{"formula": "CdP2", "sg": "C2221", "xc": "HSEsol", "magnetic moment per atom [Bohr magnetons per atom]": 0.0}
{"formula": "CoGaGe", "sg": "F-43m", "xc": "r²SCAN", "magnetic moment per atom [Bohr magnetons per atom]": 0.0}
{"formula": "CuAu2Zn3", "sg": "P-3m1", "xc": "r²SCAN", "magnetic moment per atom [Bohr magnetons per atom]": 0.0}
{"formula": "Sc3ZrON3", "sg": "P4mm", "xc": "r²SCAN", "magnetic moment per atom [Bohr magnetons per atom]": 0.0}
{"formula": "BaSnS3", "sg": "Pnma", "xc": "r²SCAN", "magnetic moment per atom [Bohr magnetons per atom]": 0.0}
{"formula": "Ni3MnO4", "sg": "Pm-3m", "xc": "r²SCAN+U", "magnetic moment per atom [Bohr magnetons per atom]": 0.0}
{"formula": "Fe3Al", "sg": "Fm-3m", "xc": "r²SCAN", "magnetic moment per atom [Bohr magnetons per atom]": 1.9, "experiment": "saturation moment per atom = 1.3 μB"}
{"formula": "AlBS3", "sg": "C2/m", "xc": "r²SCAN", "magnetic moment per atom [Bohr magnetons per atom]": 0.0}
{"formula": "Cr2Os6C", "sg": "P-3m1", "xc": "r²SCAN", "magnetic moment per atom [Bohr magnetons per atom]": 0.0}
{"formula": "MoTc6C", "sg": "P3m1", "xc": "r²SCAN", "magnetic moment per atom [Bohr magnetons per atom]": 0.0}
{"formula": "AgMnSe2", "sg": "I-42d", "xc": "r²SCAN", "magnetic moment per atom [Bohr magnetons per atom]": 1.0}
{"formula": "ZnAl2GeSb4", "sg": "I-42m", "xc": "r²SCAN+rVV10", "magnetic moment per atom [Bohr magnetons per atom]": 0.0}
{"formula": "Sc3CO2", "sg": "Immm", "xc": "r²SCAN", "magnetic moment per atom [Bohr magnetons per atom]": 0.0}
{"formula": "PbBi2Te4", "sg": "R-3m", "xc": "HSE06+D3", "magnetic moment per atom [Bohr magnetons per atom]": 0.0}
{"formula": "Cs4PrDy2BiSeS7", "sg": "P3m1", "xc": "r²SCAN", "remark": "4f moments left out", "magnetic moment per atom [Bohr magnetons per atom]": 0.0}
{"formula": "cubic perovskite NdAlO3", "xc": "r²SCAN", "remark": "4f moments left out", "magnetic moment per atom [Bohr magnetons per atom]": 0.0}
{"formula": "β-SiB3", "xc": "HSE", "magnetic moment per atom [Bohr magnetons per atom]": 0.0}
{"formula": "Sc2ReRu", "sg": "Fm-3m", "xc": "r²SCAN", "magnetic moment per atom [Bohr magnetons per atom]": 0.0}
{"formula": "CsCuPTe2Se", "sg": "P2_1/c", "xc": "r²SCAN", "magnetic moment per atom [Bohr magnetons per atom]": 0.0}
{"formula": "Zr6Re2Os", "sg": "Cmcm", "xc": "r²SCAN", "magnetic moment per atom [Bohr magnetons per atom]": 0.0}
{"formula": "Re3H", "sg": "P-3m1", "xc": "r²SCAN", "magnetic moment per atom [Bohr magnetons per atom]": 0.0}
{"formula": "Sc3Pd7Au2", "sg": "P4/mmm", "xc": "r²SCAN+rVV10", "magnetic moment per atom [Bohr magnetons per atom]": 0.0}
{"formula": "LiMgB4", "sg": "P6/mmm", "xc": "r²SCAN", "magnetic moment per atom [Bohr magnetons per atom]": 0.0}
{"formula": "Li2CaH4", "sg": "Pnma", "xc": "r²SCAN", "magnetic moment per atom [Bohr magnetons per atom]": 0.0}